Computed values

According to rev-vdW-DF2, CH3OH* dissociation to CH2OH* + H* on Br/Mo(110) with 6.2 Br atoms/nm² (slab cell with a surface area of 1.12 nm²) (remark: not checked against measurements) has a reaction energy with each species adsorbed separately of 0.00 eV.
At the optB88-vdW//r2SCAN+rVV10 level, the reaction O-H* + Hf(MeCp)2Me(OMe) → O-Hf(MeCp)2Me* + MeOH (Hf(MeCp)2Me(OMe) = methoxo(methyl)bis(methylcyclopentadienyl)hafnium) at a full inhibitor layer of acetylacetone (enol) (bound by Hacac + OH* → C5H7O2* + H2O; 3.3 per nm²) on a-HfO2 slab with 6.7 surface OH per nm² (in-plane cell area 1.19 nm²) (remark: not checked against measurements; a spectator ligand has slipped on or left its metal; a surface atom is drawn up, over an unknown barrier; one patch of a glass that a learned potential made) shows an adsorbed-product state energy with respect to the isolated reactants of 1.48 eV and an E(separated products) − E(separated reactants) of 2.56 eV.
At the optB88-vdW//rev-vdW-DF2 level, the reaction CH3C(O)CHC(CH2)O* → CH3C(CH)O* + CH2CO* on Si-terminated MnP-type RhSi(011) (axes b < a < c) (remark: not checked against measurements) shows a reaction energy with each species adsorbed separately of 0.60 eV.
According to r2SCAN+rVV10//rev-vdW-DF2, CCHCHCHC* dissociation into CHCHCHC* and C* on Ir(111) (remark: not checked against measurements) has a reaction energy with each species adsorbed separately of 0.45 eV.
According to RPBE//rev-vdW-DF2, the decomposition of chemisorbed or physisorbed AlH(CH3)2F to surface-bound AlH(CH3)2 and F on Al/Ir-terminated IrAl(110) (remark: this method puts whole depositions too far uphill; a bond is so stretched that an adsorbate may be little more than its pieces) has a reaction energy with each species adsorbed separately of 0.73 eV.
At the rev-vdW-DF2//r2SCAN+rVV10 level, the reaction Hf(OiPr)4 → Hf(OiPr)3* + OiPr* (Hf(OiPr)4 = tetraisopropoxohafnium) at a full inhibitor layer of acetylacetone (enol) (bound by Hacac → C5H7O2* + ½ H2; 2.7 per nm²), less one molecule per cell, on bare Cu(111) (1.48 nm² cell) (remark: not checked against measurements; a product has no bond to the surface, and might desorb; the inhibitors move aside, over an unknown barrier) shows an adsorbed-product state energy with respect to the isolated reactants of -1.39 eV.
At the r2SCAN+rVV10//rev-vdW-DF2 level, the dissociation of MoO(HCl)NCl2* into MoONCl2* and HCl* on Mo/N-terminated β-Mo2N(001) (remark: this method puts whole depositions too far uphill) shows a reaction energy with each species adsorbed separately of -0.31 eV.
According to r2SCAN+rVV10//rev-vdW-DF2, the reaction AlI* → Al* + I* on Al/Rh-terminated RhAl(110) (remark: this method puts whole depositions too far uphill) has a reaction energy with each species adsorbed separately of 0.03 eV.